First-principles data

formula; system; functional; remark; result
amorphous TiO2 with 4.1×10¹⁴ OH/cm²; "reaction O-[C6H11]* + MoO2Cl2 → O-MoOCl2(O[C6H11])* at a full inhibitor layer of 3-hexyne (bound by hexyne + H* → C6H11*; 2.7 per nm²), 1.46 nm² supercell, gas pressure 10 Pa"; transition-state theory on rev-vdW-DF2//r2SCAN+rVV10; "not checked against measurements; an unconfirmed saddle; one patch of a glass that a learned potential made; the product can fall back, so it assumes a further step that takes 1 s; with estimated vibrations"; "log10 of the net rate per site in s⁻¹, ignoring competing reactions (250 °C) -9.5; log10 of the net rate per site in s⁻¹, ignoring competing reactions (400 °C) -10.4; log10 of the net rate per site in s⁻¹, ignoring competing reactions (550 °C) -10.9"
clean ruthenium (0001) surface; "reaction Hf(MeCp)2Me(OMe) → C14H19HfO* + H* (by C-H scission; Hf(MeCp)2Me(OMe) = methoxo(methyl)bis(methylcyclopentadienyl)hafnium) at a full inhibitor layer of bis(dimethylamino)dimethylsilane (bound by SiMe2(NMe2)2 → SiC6H17N2* + ½ H2; 1.9 per nm²), 1.57 nm² supercell, gas pressure 10 Pa"; transition-state theory on optB88-vdW//r2SCAN+rVV10; "not checked against measurements; assumes that the H is carried off; the inhibitors move aside, over an unknown barrier; with estimated vibrations"; "log10 of the net rate per site in s⁻¹, ignoring competing reactions (150 °C) -11.1; log10 of the net rate per site in s⁻¹, ignoring competing reactions (250 °C) -9.8; log10 of the net rate per site in s⁻¹, ignoring competing reactions (350 °C) -8.9"
hydroxylated monoclinic ZrO2(-111) facet bearing 4.5 bridging OH groups per square nanometer; "reaction [C6H5N]H* + MoO2Cl2 → [C6H5N]MoO2Cl* + HCl at a full inhibitor layer of aniline (bound by aniline + OH* → C6H6N* + H2O; 2.3 per nm²), less one molecule per cell,, 1.33 nm² supercell, gas pressure 10 Pa"; transition-state theory on optB88-vdW//r2SCAN+rVV10; "not checked against measurements; an upper limit; with estimated vibrations"; "log10 of the net rate per site in s⁻¹, ignoring competing reactions (250 °C) 4.2; log10 of the net rate per site in s⁻¹, ignoring competing reactions (400 °C) 4.2; log10 of the net rate per site in s⁻¹, ignoring competing reactions (550 °C) 4.1"
amorphous Ta2O5 with 4.7 OH per nm²; "reaction C4H9S* → C4H8 + S* + H* at a full inhibitor layer of butanethiol (bound by BuSH + OH* → C4H9S* + H2O; 3.1 per nm²), 1.27 nm² cell"; transition-state theory on ωB97M-V//r2SCAN+rVV10; "r2SCAN+rVV10 missed its lab check on layers' densities and losses; one patch of a glass that a learned potential made; the slab has a lower form"; "log10 of the net rate per site in s⁻¹, ignoring competing reactions (150 °C) -12.0; log10 of the net rate per site in s⁻¹, ignoring competing reactions (250 °C) -7.2; log10 of the net rate per site in s⁻¹, ignoring competing reactions (350 °C) -3.9; log10 of the net rate per site in s⁻¹, ignoring competing reactions (450 °C) -1.5"
methylated amorphous SiO2 (a model of SiOCH), with 2.8 Si-CH3 and 1.4 OH per nm²; "reaction [C2H3O2]* + RuCp2 → C5H5* + [C2H3O2]Ru(C5H5) (RuCp2 = bis(cyclopentadienyl)ruthenium) at a full inhibitor layer of acetic acid (bound by AcOH + OH* → C2H3O2* + H2O; 0.7 per nm²), 1.45 nm² cell, gas at 10 Pa"; transition-state theory on HSE06-D3(BJ)//r2SCAN+rVV10; "not checked against measurements; a higher saddle may lie on the way; from a constrained structure, not a true saddle; one patch of a glass that a learned potential made; the by-product is still bonded; the slab may have a lower form; with estimated vibrations"; "log10 of the net rate per site in s⁻¹, ignoring competing reactions (150 °C) -38.9; log10 of the net rate per site in s⁻¹, ignoring competing reactions (250 °C) -31.6; log10 of the net rate per site in s⁻¹, ignoring competing reactions (350 °C) -26.5"
bare Rh(111); reaction aniline → C6H6N* + H* (by C-H scission), 0.99 nm² cell, gas at 10 Pa; transition-state theory on r2SCAN+rVV10; "this method missed its lab check on sticking probabilities; assumes that the H is carried off; r2SCAN+rVV10's magnetism here may be an artefact; with estimated vibrations"; "log10 of the net rate per site in s⁻¹, ignoring competing reactions (150 °C) 1.2; log10 of the net rate per site in s⁻¹, ignoring competing reactions (250 °C) 3.6; log10 of the net rate per site in s⁻¹, ignoring competing reactions (350 °C) 4.3; log10 of the net rate per site in s⁻¹, ignoring competing reactions (450 °C) 4.3"
clean (100)-oriented TiN surface; "reaction Ru(chd)(CO)3 → C9H7O3Ru* + H* (by C-H scission, on the surface's metal atoms; Ru(chd)(CO)3 = tricarbonyl(1,3-cyclohexadiene)ruthenium) at a full inhibitor layer of bis(dimethylamino)dimethylsilane (bound by SiMe2(NMe2)2 → SiC4H12N* + C2H6N*; 1.1 per nm²), less one molecule per cell,, 1.78 nm² supercell, gas pressure 10 Pa"; transition-state theory on optB88-vdW//r2SCAN+rVV10; "not checked against measurements; assumes that the H is carried off; no saddle was found; other bonds change too; the products lie above the transition state; with estimated vibrations"; "log10 of the net rate per site in s⁻¹, ignoring competing reactions (150 °C) 2.2; log10 of the net rate per site in s⁻¹, ignoring competing reactions (250 °C) 1.6; log10 of the net rate per site in s⁻¹, ignoring competing reactions (350 °C) 1.2"
clean cobalt (0001) surface; "reaction [C5H14NSi]* + CoCp2 → C5H5* + [C5H14NSi]Co(C5H5)* (CoCp2 = bis(cyclopentadienyl)cobalt) at a full inhibitor layer of (dimethylamino)trimethylsilane (bound by SiMe3(NMe2) → SiC5H14N* + ½ H2; 2.0 per nm²), 1.47 nm² supercell, gas pressure 10 Pa"; transition-state theory on r2SCAN+rVV10; "not checked against measurements; from a constrained structure, not a true saddle; the final products' energy is unknown; with estimated vibrations"; "log10 of the net rate per site in s⁻¹, ignoring competing reactions (150 °C) -23.2; log10 of the net rate per site in s⁻¹, ignoring competing reactions (250 °C) -19.0; log10 of the net rate per site in s⁻¹, ignoring competing reactions (350 °C) -16.2"
bare Cu(111); "reaction Ru(EtCp)2 → C14H17Ru* + H* (by C-H scission; Ru(EtCp)2 = bis(ethylcyclopentadienyl)ruthenium) at a full inhibitor layer of acetylacetone (enol) (bound by Hacac → C5H7O2* + ½ H2; 2.7 per nm²), less one molecule per cell,, 1.48 nm² cell, gas at 10 Pa"; transition-state theory on r2SCAN+rVV10; "not checked against measurements; assumes that the H is carried off; the inhibitors move aside, over an unknown barrier; with estimated vibrations"; "log10 of the net rate per site in s⁻¹, ignoring competing reactions (150 °C) -8.6; log10 of the net rate per site in s⁻¹, ignoring competing reactions (250 °C) -7.0; log10 of the net rate per site in s⁻¹, ignoring competing reactions (350 °C) -6.0"
amorphous Al2O3 with 7.2×10¹⁴ OH/cm²; "reaction O-[C6H15Si]* + MoO2Cl2 → O-MoOCl2(O[C6H15Si])* at a full inhibitor layer of butyl(dimethylamino)dimethylsilane (bound by SiMe2(nBu)(NMe2) + H* → SiC6H15* + C2H7N; 2.7 per nm²), less one molecule per cell,, 1.11 nm² supercell, gas pressure 10 Pa"; transition-state theory on ωB97M-V//r2SCAN+rVV10; "not checked against measurements; an unconfirmed saddle; one patch of a glass that a learned potential made; the product can fall back, so it assumes a further step that takes 1 s; the reference layer relaxed to a lower form; the slab has a lower form; with estimated vibrations"; "log10 of the net rate per site in s⁻¹, ignoring competing reactions (250 °C) -3.2; log10 of the net rate per site in s⁻¹, ignoring competing reactions (400 °C) -4.4; log10 of the net rate per site in s⁻¹, ignoring competing reactions (550 °C) -6.2"
amorphous HfO2 with 6.7×10¹⁴ OH/cm²; "reaction O-H* + HfCp2Me2 → O-Hf(C5H5)Me2* + CpH (HfCp2Me2 = bis(cyclopentadienyl)dimethylhafnium) at a full inhibitor layer of (dimethylamino)trimethylsilane (bound by SiMe3(NMe2) + H* → SiC3H9* + C2H7N; 2.5 per nm²), less one molecule per cell,, 1.19 nm² supercell, gas pressure 10 Pa"; transition-state theory on r2SCAN+rVV10; "not checked against measurements; from a constrained structure, not a true saddle; one patch of a glass that a learned potential made; with estimated vibrations"; "log10 of the net rate per site in s⁻¹, ignoring competing reactions (150 °C) -19.2; log10 of the net rate per site in s⁻¹, ignoring competing reactions (250 °C) -16.0; log10 of the net rate per site in s⁻¹, ignoring competing reactions (350 °C) -13.9"
clean tungsten (110) surface; "reaction [C5H4N]* + Mo(CO)6 → [C5H4N]Mo(CO)5* + CO at a full inhibitor layer of pyridine (bound by pyridine → C5H4N* + ½ H2; 4.7 per nm²), less one molecule per cell,, 1.48 nm² supercell, gas pressure 10 Pa"; transition-state theory on optB88-vdW//r2SCAN+rVV10; "not checked against measurements; from a constrained structure, not a true saddle; other bonds change too; the top may be a constrained point on the way into the layer; with estimated vibrations"; "log10 of the net rate per site in s⁻¹, ignoring competing reactions (150 °C) -12.2; log10 of the net rate per site in s⁻¹, ignoring competing reactions (250 °C) -10.3; log10 of the net rate per site in s⁻¹, ignoring competing reactions (350 °C) -9.0"